Calculated properties

| Compound | Symmetry | Theory | Volume [Å³ per atom] |
|---|---|---|---|
| C12H10CdN6O3 | P-1 | r2SCAN+rVV10 | 10.0 |
| Na3Cr4F12 | R-3 | r2SCAN+U | 13.1 |
| Na₂Cu₅Si₄O₁₄ | P1̄ | r2SCAN | 12.0 |
| PbLu₂S₄ | Pnma | r2SCAN | 23.5 |
| ZrPdZn₁₁ | C2/m | r2SCAN | 14.7 |
| LiLuMnO3 | Cmcm | r2SCAN+U | 14.4 |
| Sc₂IrGe₂ | C2/m | r2SCAN | 18.1 |
| LiCrH₄ | I4₁/amd | r2SCAN | 6.8 |
| Y5Ga2 | C2/c | r2SCAN | 28.5 |
| La2AuO4 | Cmce | r2SCAN | 15.7 |
| FrPbBi | Imm2 | r2SCAN+rVV10 | 43.5 |
| Ca₂Ag₃Zn₄Al | P4̄m2 | r2SCAN | 19.9 |
| FrYbCl₃ | Pm3̄m | r2SCAN+rVV10 | 31.2 |
| KPuBr₅ | C2/c | r2SCAN+U | 39.5 |
| KIF₆ | R3̄ | r2SCAN | 15.6 |
| Co₂Ni₅Pt | Pbam | r2SCAN | 11.3 |
| Ho₅Ga₃ | P4/ncc | r2SCAN | 25.0 |
| Pa₂InSb₃ | P4̄m2 | r2SCAN+rVV10 | 26.8 |
| CrRh₆Al₅ | Immm | r2SCAN | 13.3 |
| ScFe₂SiC | Cmcm | r2SCAN | 12.4 |
| FrPd2Sb | Pmmn | r2SCAN+rVV10 | 29.4 |
| C₁₄H₁₀Li₂O₆ | P2₁/c | r2SCAN+rVV10 | 9.3 |
| Fe₄Ru₈GaSi₃ | R3̄m | r2SCAN | 12.8 |
| AgPd₄O₈ | C2/m | r2SCAN | 13.9 |